Calculated properties

1. gas-phase dissociative ionization e⁻ + YCl3(SMe2) → YCl3 + Me2S⁺ + 2 e⁻: ωB97M-V//ωB97X-D3(BJ) (remark: not checked against measurements) thermodynamic energy threshold E_thr at 0 K 9.83 eV
2. the gas-phase dissociative electron attachment e⁻ + Ni(CO)3(thf) → Ni(CO)2(thf)⁻ (as loosely held pieces) + CO, thf: tetrahydrofuran: B2GP-PLYP-D3(BJ)//ωB97X-D3(BJ) (remark: not checked against measurements; the double hybrid and the other functionals disagree; spin-contaminated) thermodynamic energy threshold E_thr at 0 K 3.53 eV
3. gas-phase dissociative ionization e⁻ + IrCp(CO) → IrCp⁺ + CO + 2 e⁻: PBE0-D3(BJ)//ωB97X-D3(BJ) (remark: not checked against measurements; a ground state's spin is unsure) thermodynamic energy threshold E_thr at 0 K 9.56 eV
4. the gas-phase dissociative ionization e⁻ + SnH2(NHMe2) → SnH2 + HNMe2⁺ + 2 e⁻: ωB97M-V//ωB97X-D3(BJ) (remark: not checked against measurements) thermodynamic energy threshold E_thr at 0 K 9.22 eV
5. gas-phase dissociative ionization e⁻ + ZnEt2(SMe2) → ZnEt2⁺ + Me2S + 2 e⁻: r2SCAN-D4//ωB97X-D3(BJ) (remark: not checked against measurements) thermodynamic energy threshold E_thr at 0 K 8.13 eV
6. gas-phase dissociative ionization e⁻ + BCl2(OSiMe3) → BCl2 + OSiMe3⁺ (rearranged) + 2 e⁻: PBE0-D3(BJ)//ωB97X-D3(BJ) (remark: not checked against measurements) thermodynamic energy threshold E_thr at 0 K 12.34 eV
7. ionizing collision of an electron with a free CF2I2 molecule producing CF2I + I⁺ + 2e: PBE0-D3(BJ)//ωB97X-D3(BJ) thermodynamic energy threshold E_thr at 0 K 12.31 eV
8. the gas-phase dissociative ionization e⁻ + InMe(SiH3) → InMe⁺ + SiH3 + 2 e⁻: ωB97M-V//ωB97X-D3(BJ) (remark: not checked against measurements) thermodynamic energy threshold E_thr at 0 K 8.54 eV
9. the gas-phase dissociative electron attachment e⁻ + Hf(SiCl3)Cl3 → HfCl3⁻ + SiCl3: ωB97M-V//ωB97X-D3(BJ) (remark: not checked against measurements) thermodynamic energy threshold E_thr at 0 K 1.47 eV
10. gas-phase dissociative ionization e⁻ + dmamp → (CH3)2NCH2C(CH3)2⁺ (rearranged) + O + 2 e⁻, parent molecule: 1-dimethylamino-2-methyl-2-propoxyl radical: r2SCAN-D4//ωB97X-D3(BJ) (remark: not checked against measurements) thermodynamic energy threshold E_thr at 0 K 9.74 eV
11. gas-phase dissociative electron attachment e⁻ + ScCl3(NCMe) → ScCl2(NCMe) + Cl⁻, NCMe: acetonitrile: PBE0-D3(BJ)//ωB97X-D3(BJ) (remark: not checked against measurements) thermodynamic energy threshold E_thr at 0 K 1.30 eV
12. the gas-phase dissociative electron attachment e⁻ + BMe(OiPr) → B(OiPr) + CH3⁻: PBE0-D3(BJ)//ωB97X-D3(BJ) (remark: not checked against measurements) thermodynamic energy threshold E_thr at 0 K 2.68 eV
13. gas-phase ion-pair formation e⁻ + SnCl2(OtBu) → SnCl2⁻ + OtBu⁺ (rearranged) + e⁻: r2SCAN-D4//ωB97X-D3(BJ) (remark: not checked against measurements) thermodynamic energy threshold E_thr at 0 K 5.73 eV
14. gas-phase dissociative electron attachment e⁻ + BCl2(NEt2) → BCl2⁻ + NEt2: r2SCAN-D4//ωB97X-D3(BJ) (remark: not checked against measurements) thermodynamic energy threshold E_thr at 0 K 3.85 eV
15. dissociative electron attachment to gas-phase Si(SiH3)Cl3 producing SiCl3⁻ and SiH3: PBE0-D3(BJ)//ωB97X-D3(BJ) (remark: not checked against measurements) thermodynamic energy threshold E_thr at 0 K 0.41 eV
16. the gas-phase dissociative ionization e⁻ + AlCp → Al + Cp⁺ + 2 e⁻: PBE0-D3(BJ)//ωB97X-D3(BJ) (remark: not checked against measurements) thermodynamic energy threshold E_thr at 0 K 12.22 eV
17. ionizing collision of an electron with a free LaF2 molecule producing LaF + F⁺ + 2e: PBE0-D3(BJ)//ωB97X-D3(BJ) (remark: not checked against measurements) thermodynamic energy threshold E_thr at 0 K 23.96 eV
18. gas-phase dissociative ionization e⁻ + B(SMe)3 → B(SMe)2⁺ + SMe + 2 e⁻: B2GP-PLYP-D3(BJ)//ωB97X-D3(BJ) (remark: not checked against measurements) thermodynamic energy threshold E_thr at 0 K 10.50 eV
19. gas-phase dissociative electron attachment e⁻ + MoO2Cl(OMe) → MoO2Cl + OCH3⁻: B2GP-PLYP-D3(BJ)//ωB97X-D3(BJ) (remark: not checked against measurements) thermodynamic energy threshold E_thr at 0 K 2.85 eV
20. dissociative ionization of gaseous AlH2(NiPr2) to AlH2⁺ + NiPr2 + 2e⁻ by electron impact: PBE0-D3(BJ)//ωB97X-D3(BJ) (remark: not checked against measurements) thermodynamic energy threshold E_thr at 0 K 10.98 eV
21. electron attachment to an isolated PCl2(NCO) molecule with dissociation into neutral PCl2 and the NCO⁻ anion: PBE0-D3(BJ)//ωB97X-D3(BJ) (remark: not checked against measurements) thermodynamic energy threshold E_thr at 0 K 0.11 eV
22. dissociative ionization of gaseous RhF2(OH) to RhF2⁺ + OH + 2e⁻ by electron impact: ωB97M-V//ωB97X-D3(BJ) (remark: not checked against measurements) thermodynamic energy threshold E_thr at 0 K 12.60 eV
23. gas-phase dissociative ionization e⁻ + Si(iPr)4 → Si(iPr)3 + iPr⁺ + 2 e⁻: r2SCAN-D4//ωB97X-D3(BJ) (remark: not checked against measurements) thermodynamic energy threshold E_thr at 0 K 10.50 eV
24. gas-phase dissociative electron attachment e⁻ + Ru(allyl)I(CO)2 → Ru(allyl)(CO)2⁻ + I: r2SCAN-D4//ωB97X-D3(BJ) (remark: not checked against measurements) thermodynamic energy threshold E_thr at 0 K 0.43 eV